With EAM (force field), we obtain for the fcc metallic silver (001) surface (12.4 Å thick film) a surface energy γ of 0.7 J/m^2. Measurements on Ag (Fm-3m) find a mean surface energy of 1.14 J/m² (crystal-vapour).